Computed values

MACE-MPA-0 (machine-learned potential) predicts that Fe₃Mn₆GeSi₂ (P-3m1, No. 164) (-0.75% (0001) biaxial strain) has an energy relative to the unstrained structure of 1.257 meV/atom and an average in-plane stress (σxx + σyy)/2 (tensile > 0) of -2.380 GPa.

SevenNet-0 (machine-learned potential) predicts that Fe₂NiNO (I4mm, No. 107) (-2.4% biaxial (100) strain at constant perpendicular cell length) has an energy relative to the unstrained structure of 37.80 meV/atom and an average in-plane stress (σxx + σyy)/2 (tensile > 0) of -26.91 GPa.

DFT (LDA) predicts that B₂AsSb (P-4m2, No. 115) (-1% (001) biaxial strain) has an energy relative to the unstrained structure of 2.609 meV/atom and an average in-plane stress (σxx + σyy)/2 (tensile > 0) of -2.711 GPa.

PET-MAD-S 1.6 (machine-learned potential) predicts that W₂Mo₅N₇ (P-6m2, No. 187) (+3% (0001) biaxial strain) has an energy relative to the unstrained structure of 27.61 meV/atom and an average in-plane stress (σxx + σyy)/2 (tensile > 0) of 14.37 GPa.